Computed values

formula	symmetry	system	functional	remark	result
t-HfO<sub>2</sub>:Sr (P42/nmc) with 6.25% Sr on the cation sublattice and 3.12% charge-compensating V_O on the O sublattice	-	in-plane cell vectors of the polar phase's (111) plane scaled by -2% biaxial strain, own orientation of lowest energy, one special quasi-random Hf<sub>30</sub>Sr<sub>2</sub>O<sub>62</sub> cell	r2SCAN+rVV10	the tetragonal cell is distorted, and is tetragonal only on average	mean Born effective charge of Sr 2.62 e; mean Born effective charge of Hf 5.17 e; mean Born effective charge of O -2.59 e
MgO	-	barium-for-magnesium substitution, neutral, defect concentration 1 × 10²⁰ cm⁻³	r2SCAN + T-matrix and Boltzmann transport	this method missed its lab check	mean phonon-defect scattering rate from the mass change alone (2 THz) 3.5 ns⁻¹; mean phonon-defect scattering rate from the mass change alone (3 THz) 61 ns⁻¹; mean phonon-defect scattering rate from the mass change alone (4 THz) 460 ns⁻¹; mean phonon-defect scattering rate from the mass change alone (6 THz) 60 ns⁻¹; mean phonon-defect scattering rate from the mass change alone (8 THz) 28 ns⁻¹; mean phonon-defect scattering rate from the mass change alone (12 THz) 21 ns⁻¹
oxygen vacancy in TaN(001)/a-Al<sub>2</sub>O<sub>3</sub>/TaN(001) stack with oxygen content raised by 4.8 atoms per nm²	-	in amorphous Al<sub>2</sub>O<sub>3</sub>, 7.8 Å from the outermost electrode layer at interface 2, site with 3 Al nearest neighbours, areal density 8.0×10¹³ cm⁻²	LAK	one site in one model; not checked against measurements	formation energy at the electrode's Fermi level (against O2 molecules) 6.84 eV; scavenging energy to move this site's O into the electrode (negative if favourable) (between the electrode's inner atoms) 5.38 eV; energy to move this site's O to the nearer interface (negative if favourable) 3.71 eV
ferroelectric LiTaO<sub>3</sub>	R3c, no. 161	molybdenum-for-tantalum substitution	r2SCAN with HSE06 band edges	less sure for a partly filled d or f shell; a charge may not be stable; the host's gap is unsure	transition level above valence band (+1/0) 3.59 eV; transition level below conduction band (+1/0) 1.85 eV; transition level above valence band (0/-1) 3.83 eV; transition level below conduction band (0/-1) 1.61 eV
rutile TiO2	-	(111) film at -3% biaxial strain, space group Cm, the ideal rutile cell's axes a ≤ b	PBEsol on r2SCAN+rVV10 geometries	not checked against measurements	mean Born effective charge of Ti along a 6.46 e; mean Born effective charge of Ti along b 6.46 e; mean Born effective charge of Ti along c 7.49 e; mean Born effective charge of O along a -3.23 e; mean Born effective charge of O along b -3.23 e; mean Born effective charge of O along c -3.74 e
C on O's site in a stack of amorphous Ta2O5 between TiN(001) electrodes with 5.2 more O per nm²	-	in the electrode's outer plane at interface 1, at a site bonded to 1 Ta + 1 Ti, 8.6×10¹³ per cm²	HSE	one site in one model; the defect moves or rebonds away from this site	Bader charge of the C atom -0.89 e
the reaction Al(CH3CH(CH2)CH3)3(g) + Ni(PF3)4(g) → NiAl(s) + 3 CH3C(CH2)CH3(g) + 4 PF3(g) + 3/2 H2(g)	-	-	ωB97M(2) with measured sublimation enthalpies and rev-vdW-DF2's formation energy of the solid	the same calculation in ωB97M-V missed its lab check	reaction enthalpy at 298 K 4.48 eV
the reaction SiF3* → SiF2* + F* on Si-terminated TaSi2(10-12)	-	-	harmonic transition-state theory on RPBE//rev-vdW-DF2	a lower minimum than the products' lies just after the saddle	log10 of the backward rate constant in s⁻¹ (300 °C, per site at unit coverages) 13.1
first intermediate in the aqueous cleavage of the Si-O bond of SiH2(OSiH3)-OSiH3 (a cluster model of hydrogen silsesquioxane) by HF with H3O⁺	-	3 further explicit waters, etchant at 1 mol/L, its parts already together, associative path; at this point: adduct	B3LYP-D4/C-PCM	-	Si-O distance (bond to the leaving group) 1.823 Å; Si-F distance (new bond) 1.823 Å; angle between the new bond and the bond to the leaving group 177 degrees
the gas-phase dissociation SO2(OH)⁻ → SO(OH) + O⁻	-	-	ωB97M-V//ωB97X-D3(BJ)	not checked against measurements	dissociation energy at 0 K 5.53 eV
Pd<sub>2</sub>Be	I4/mmm, no. 139	-	PBEsol + Boltzmann transport with electron-phonon scattering	the same calculation in r2SCAN missed its lab check on Hall coefficients for a constant mean free path	ordinary weak-field Hall coefficient at 295 K (negative if electron-like) (field along a) -0.809 ×10⁻¹⁰ m³/C; ordinary weak-field Hall coefficient at 295 K (negative if electron-like) (field along c) 0.233 ×10⁻¹⁰ m³/C; ordinary weak-field Hall coefficient at 295 K (negative if electron-like) (averaged over directions) -0.462 ×10⁻¹⁰ m³/C; phonon-limited Hall mobility at 295 K (from the means over directions) 13 cm²/(V s)
Σ3 [1-10] tilt ATGB in fcc Ir with (110) and (114) terminating planes	-	-	r²SCAN	-	radius of the largest interstitial hole, to the nearest nucleus 2.08 Å
solid Zr(C6H10NO)2(NEt2)2 (C6H10NO has SMILES CN=C(C)C=C(C)[O-])	-	molecular solid crystallizing in C2/c, primitive cell containing 2 formula units	rev-vdW-DF2	-	density 1.261 g/cm³; lattice constant along the unique axis 15.306 Å
alpha-Al<sub>2</sub>O<sub>3</sub>	-	native oxygen interstitial, charge -1, spin 1/2, about C2 symmetry, nucleus: Al with 7 O at 1.85 to 2.14 Å, 1.85 Å from the atom with the most spin, mean of 2 alike	PBEsol on HSE06 geometries	this charge is never the stable one	quadrupole coupling eQVzz/h of ²⁷Al 2.11 MHz; net spin on the atom (in its Voronoi cell) -0.004 electrons
β-Ga<sub>2</sub>O<sub>3</sub>	-	copper-for-gallium substitution, charge -1, spin 1/2, on the Ga site with 6 O at a mean 2.00 Å, about C1 symmetry, nucleus: Cu with 6 O at 1.95 to 2.25 Å, part of the defect and with the most spin	PBEsol on HSE06 geometries	-	net spin on the atom (in its Voronoi cell) 0.644 electrons
aqueous-phase H<sub>2</sub>O<sub>2</sub> oxidation of the Ge-H bond in the GeH(GeH<sub>3</sub>)F-H cluster model of Ge	-	1 M etchant, +3 explicit H2O, multi-step oxidation	ωB97M-V/SMD//B3LYP-D4	this method missed its lab check; probably too high, as this functional overestimates saddles with a long O-O bond; ωB97M-V's barriers for Ge and SiGe are far above those from measured etch rates	Gibbs energy barrier at 25 °C (largest rise from the reactants or any minimum reached first) 144.0 kJ/mol; log10 of the Eyring rate per bond in s⁻¹ (25 °C, 1 mol/L of etchant) -12.4; log10 of the second-order Eyring rate constant per bond in L mol⁻¹ s⁻¹ (25 °C, dilute limit) -12.4
AlN(10-10), with one NH2 on each top Al and one H on each top N	-	reaction N-AlEt2* + NH3 → N-AlEt(NH2)* + C2H6 (co-reactant's ligand exchange; following N-H* + AlEt3 → N-AlEt2* + C2H6; the grafted Al is bonded to one N and one NH2 of the surface), 0.93 nm² cell	transition-state theory on HSE06-D3(BJ)//r2SCAN+rVV10	r2SCAN+rVV10 missed its lab check on barriers; a higher saddle may lie on the way	log10 of the rate of crossing the barrier in s⁻¹ (from the gas at 1 Torr, per free site, 100 °C) -11.9; log10 of the rate of crossing the barrier in s⁻¹ (from the gas at 1 Torr, per free site, 200 °C) -8.9; log10 of the rate of crossing the barrier in s⁻¹ (from the gas at 1 Torr, per free site, 300 °C) -7.0; log10 of the rate of crossing the barrier in s⁻¹ (from the gas at 1 Torr, per free site, 400 °C) -5.6; log10 of the rate constant of crossing the barrier in s⁻¹ (from the adsorbed state, 100 °C) -6.8; log10 of the rate constant of crossing the barrier in s⁻¹ (from the adsorbed state, 200 °C) -2.8
fragmentation of an isolated TaCl<sub>4</sub>(OSiH<sub>3</sub>) molecule into TaCl<sub>4</sub>⁻ and SiH<sub>3</sub>O upon electron attachment	-	-	B2GP-PLYP-D3(BJ)//ωB97X-D3(BJ)	not checked against measurements; a ground state's spin is unsure	thermochemical threshold energy at 0 K 3.20 eV
H out-diffusion at the stepped Ru(10-15) surface	-	from the preferred subsurface site in the top 2.15 Å to the preferred adsorption site, at 1.0 H atoms per nm², without tunneling	BEEF-vdW + harmonic transition-state theory on rescaled rev-vdW-DF2 geometries and vibrations	-	log10 of the rate constant in s⁻¹ (200 °C) 9.7; log10 of the rate constant in s⁻¹ (300 °C) 10.3; log10 of the rate constant in s⁻¹ (400 °C) 10.7
gas-phase reaction HfCpCl3 + Si(OSiH3)3 → HfCpCl2 + SiCl(OSiH3)3	-	second reactant: a molecular model of an E′ centre, which is a threefold Si with an unpaired electron; surface modeled: silica	ωB97X-D3(BJ)	-	Hf-Cl distance (reacting bond in the first reactant) 2.35 Å; Hf-Cl Mayer bond order (reacting bond in the first reactant) 1.10; Hirshfeld charge on the Hf in the first reactant 0.56 e
gaseous butylamine (BuNH2)	-	C atom (bonded to 2 H and 2 C; C-C 1.52 Å), free molecule	r2SCAN+rVV10	-	bond length C-H 1.10 Å
H/Ge(001)-(2×1), H-covered everywhere but the reaction site	-	reaction SiH2Cl2(g) → SiH2Cl* + Cl* (dissociative adsorption; SiH2Cl goes to the Ge atom and Cl to the Sn atom) at the two atoms of one dimer (bare Ge and bare Sn), 2.56 nm² surface cell	RPBE//r2SCAN+rVV10	not checked against measurements	adsorption energy before reaction (negative if bound) 0.41 eV; reaction energy (from the separated reactants to the product) -0.60 eV
gas-phase dissociative ionization e⁻ + InMe(NMe2)2 → In(NMe2)2 + CH3⁺ + 2 e⁻	-	-	B2GP-PLYP-D3(BJ)//ωB97X-D3(BJ)	not checked against measurements	thermochemical threshold energy at 0 K 12.36 eV
bare TiN(100)	-	reaction Mo(PhEt)2 → Mo(PhEt)* + PhEt* (Mo(PhEt)2 = bis(ethylbenzene)molybdenum) at a full inhibitor layer of butanethiol (bound by BuSH → C4H9S* + ½ H2; 5.6 per nm²), 1.78 nm² cell	rev-vdW-DF2//r2SCAN+rVV10	not checked against measurements; a structure isn't fully relaxed; from a constrained structure, not a true saddle; the inhibitors move aside, over an unknown barrier; the reference layer relaxed to a lower form	transition-state energy (relative to the separated reactants) 9.57 eV; shift of the transition-state energy by the inhibitor (inhibited less uninhibited surface, each at its best site) 9.36 eV
wurtzite GaN alloyed with Gd at 16.7% of the cation sites	-	(0001) film, equibiaxial strain 0%, one SQS realization, cell contents Ga<sub>40</sub>Gd<sub>8</sub>N<sub>48</sub>	r²SCAN	the same calculation in r2SCAN+rVV10 missed its lab check	optical permittivity perpendicular to c 5.87; optical permittivity along c 5.97
the gas-phase dissociative ionization e⁻ + GaCl3(PH3) → GaCl2(PH3)⁺ + Cl + 2 e⁻	-	-	r2SCAN-D4//ωB97X-D3(BJ)	not checked against measurements	thermochemical threshold energy at 0 K 11.08 eV
ferroelectric orthorhombic HfO<sub>2</sub>	-	vanadium interstitial defect, in the lowest-lying minimum on its diffusion path	r²SCAN	depends on the cell's size; the supercell may bias an open shell's anisotropy; not checked against measurements	lowest principal value of the elastic dipole (positive if it expands the crystal) (charge +2, Fermi level at the valence band top) 17.7 eV; middle principal value of the elastic dipole (positive if it expands the crystal) (charge +2, Fermi level at the valence band top) 21.1 eV; highest principal value of the elastic dipole (positive if it expands the crystal) (charge +2, Fermi level at the valence band top) 36.9 eV
2H-WSe<sub>2</sub>	-	calcium-for-tungsten substitution	HSE	-	transition level above valence band (0/-1) 0.25 eV; transition level below conduction band (0/-1) 1.27 eV; transition level above valence band (-1/-2) 1.09 eV; transition level below conduction band (-1/-2) 0.42 eV
gaseous VCl3(NMe2)	-	name: trichloro(dimethylamido)vanadium	ωB97X-D3(BJ)	-	zero-point energy 2.369 eV
low-density amorphous structure of InGaZnO<sub>4</sub> at 5.53 grams per cubic centimetre	-	O atom (bonded to 2 Ga and 2 Zn; to 1 Ga and 2 Zn without the defect; 3.44 Å from the defect) at an O vacancy holding one H (charge -1; as H on metal; the missing O was bonded to 2 In and 1 Ga; nearest metals In at 1.4 Å, In at 2.1 Å, Ga at 2.7 Å, Ga at 3.2 Å and Zn at 3.2 Å)	HSE06 on r2SCAN geometries	such values missed their lab check; a learned potential made the glass; it may ionize in a larger cell; metals trap two of the electrons, and in HSE06 such forms are almost never as stable as charge +1	quadrupole coupling C_Q of ¹⁷O -5.09 MHz
gaseous NClBr	-	name: bromochloronitrogen	ωB97M-V//ωB97X-D3(BJ)	-	N 2p share of the orbital emptied by vertical ionization 54 %; Br 4p share of the orbital emptied by vertical ionization 23 %; Cl 3p share of the orbital emptied by vertical ionization 21 %; root-mean-square radius of the orbital emptied by vertical ionization 1.6 Å
Si	-	hydrogen interstitial defect next to an iron interstitial defect, charge 0, spin 3/2, about Cs symmetry, nucleus: Si with 4 Si at 2.34 to 2.42 Å and 1 Fe at 2.49 Å, 2.49 Å from the atom with the most spin	PBEsol on HSE06 geometries	the isotropic part lacks core polarization	isotropic ²⁹Si hyperfine coupling a 1.91 MHz; axial ²⁹Si hyperfine coupling b (A∥ = a + 2b) 1.50 MHz